Simulation summary

Crystal & Space group & System & Method & Remark & Result \\
\hline
diamond cubic Si & Fd-3m & Zn on Si's site next to interstitial Li, in its lowest form at each charge & DD-r²SCAN & - & relaxation volume (charge 0) 7.5 Å³; slope of the formation energy with tensile biaxial strain in the (001) plane (charge 0, minimum over orientations) -67 meV/%; slope of the formation energy with tensile biaxial strain in the (001) plane (charge 0, maximum over orientations) -54 meV/%; slope of the formation energy with tensile strain under uniaxial stress along [110] (charge 0, minimum over orientations) -56 meV/%; slope of the formation energy with tensile strain under uniaxial stress along [110] (charge 0, maximum over orientations) 5 meV/% \\
monoclinic HfO$_{2}$ & P2$_{1}$/c, No. 14 & Ta interstitial defect, in the lowest form on its migration path & HSE & a rival form or path lies close; not checked against measurements & relaxation volume (charge +2, Fermi level at the valence band top) 14.9 Å³; relaxation volume (charge +2, Fermi level at the conduction band bottom) 15.0 Å³ \\
Cu & - & Ni-vacancy complex, in the lowest form on its migration path & r²SCAN & a rival form or path lies close; the same calculation in PBEsol missed its lab check & relaxation volume -5.2 Å³ \\
AlN & - & Al-site Ru, in its lowest form at each charge & HSE & the spin is unsure; not checked against measurements & relaxation volume (charge -1, Fermi level at the valence band top) 6.5 Å³; relaxation volume (charge -1, Fermi level at the conduction band bottom) -0.5 Å³; slope of the formation energy with tensile biaxial strain in the (001) plane (charge -1, Fermi level at the valence band top) -353 meV/%; slope of the formation energy with tensile strain under uniaxial stress along [100] (charge -1, Fermi level at the valence band top) -125 meV/% \\
4H-SiC & - & Ni interstitial defect, in its lowest form at each charge & r²SCAN & not checked against measurements & relaxation volume (charge +2, Fermi level at the valence band top) 7.8 Å³; relaxation volume (charge +2, Fermi level at the conduction band bottom) 8.6 Å³; slope of the formation energy with tensile biaxial strain in the (001) plane (charge +2, Fermi level at the valence band top) -299 meV/%; slope of the formation energy with tensile strain under uniaxial stress along [100] (charge +2, Fermi level at the valence band top) -120 meV/% \\
RuSi & Pm$\bar{3}$m, No. 221 & F at a vacancy trap on the Ru sublattice, F next to 3 Si and 1 Ru & r²SCAN & rough, from a coarse k-mesh & relaxation volume 2.0 Å³ \\
InP & - & In-site B neighboring a H interstitial defect, in its lowest form at each charge & DD-r²SCAN & - & relaxation volume (charge -1, Fermi level at the valence band top) -24.7 Å³; relaxation volume (charge -1, Fermi level at the conduction band bottom) -38.8 Å³; slope of the formation energy with tensile biaxial strain in the (001) plane (charge -1, Fermi level at the valence band top) 100 meV/%; slope of the formation energy with tensile strain under uniaxial stress along [110] (charge -1, Fermi level at the valence band top, minimum over orientations) 14 meV/%; slope of the formation energy with tensile strain under uniaxial stress along [110] (charge -1, Fermi level at the valence band top, maximum over orientations) 85 meV/% \\
RhSi & P2$_{1}$3, No. 198 & Si-site Cl & r²SCAN & - & relaxation volume (216-site supercell) 6.9 Å³; distance from the defect atom to the nearest Rh atom 2.45 Å; displacement of the Cl defect atom from the center of its site 0.16 Å; Bader charge of the Cl defect atom -0.43 e \\
W & Im$\bar{3}$m, No. 229 & Cl interstitial defect, most stable site, Cl next to 4 W & r²SCAN & rough, from a coarse k-mesh & relaxation volume 19.5 Å³ \\
monoclinic ZrO2 & P21/c & interstitial In, in the lowest form on its migration path & HSE & a rival form or path lies close; not checked against measurements & relaxation volume (charge +3, Fermi level at the valence band top) 15.4 Å³; relaxation volume (charge +3, Fermi level at the conduction band bottom) 13.6 Å³ \\
α-quartz SiO2 & P3221 & interstitial N, in its lowest form at each charge & r²SCAN & not checked against measurements & relaxation volume (charge +1, Fermi level at the valence band top) 8.4 Å³; relaxation volume (charge +1, Fermi level at the conduction band bottom) 23.4 Å³; slope of the formation energy with tensile biaxial strain in the (001) plane (charge +1, Fermi level at the valence band top) -28 meV/%; slope of the formation energy with tensile strain under uniaxial stress along [100] (charge +1, Fermi level at the valence band top, minimum over orientations) -24 meV/%; slope of the formation energy with tensile strain under uniaxial stress along [100] (charge +1, Fermi level at the valence band top, maximum over orientations) 1 meV/% \\
InGaZnO$_{4}$ & P2/m, No. 10 & O vacancy, with its cations ordered, in its lowest form at each charge & DD-r²SCAN & not checked against measurements & relaxation volume (charge 0) -4.6 Å³; slope of the formation energy with tensile biaxial strain in the (001) plane (charge 0) 151 meV/%; slope of the formation energy with tensile strain under uniaxial stress along [100] (charge 0) 50 meV/% \\
MoN & Pnma, No. 62 & $\mathrm{H_{i}}$ migration, at the highest saddle for diffusion within the (100) plane, H next to 1 N, host N displaced off the lattice sites & r²SCAN & rough, from a coarse k-mesh & relaxation volume 5.4 Å³ \\
Cu$_{2}$Al$_{3}$ & P$\bar{3}$m1, No. 164 & Al vacancy, the 2d Al site & r²SCAN & - & relaxation volume (180-site supercell) -5.1 Å³; distance from the vacant site to the nearest Cu atom 2.45 Å \\
Al & - & O interstitial defect, in the lowest form on its migration path & GGA-PBEsol & this method missed its lab check & relaxation volume 8.6 Å³ \\
wurtzite GaN & P63mc & interstitial Ag, in its lowest form at each charge & r²SCAN & not checked against measurements & relaxation volume (charge +2, Fermi level at the valence band top) 20.9 Å³; relaxation volume (charge +2, Fermi level at the conduction band bottom) 32.3 Å³; slope of the formation energy with tensile biaxial strain in the (001) plane (charge +2, Fermi level at the valence band top) -401 meV/%; slope of the formation energy with tensile strain under uniaxial stress along [100] (charge +2, Fermi level at the valence band top, minimum over orientations) -138 meV/%; slope of the formation energy with tensile strain under uniaxial stress along [100] (charge +2, Fermi level at the valence band top, maximum over orientations) -129 meV/% \\